Calculated properties

We ran PBE on VS₂ (vanadium sulfide) (space group Pa-3) (biaxial ε∥ = +2%, (001) plane) and found that its maximum spin magnetic moment on a single atom is 1.527 Bohr magnetons. When rock-salt VC (space group Fm-3m) (+2% biaxial strain in the (001) plane, other dimensions held) is calculated with PBEsol (remark: without LO-TO splitting), the highest Γ-point phonon frequency is 570 cm^-1. When LuCoSi (space group Pnma) is calculated with PBE, the E_f is -0.78 eV/atom. We ran GLLB-SC on Al₄P₃As (space group Amm2) (+2% biaxial strain parallel to (001), zero out-of-plane strain) and found that its hole effective mass (harmonic mean over directions) is 0.346 m0.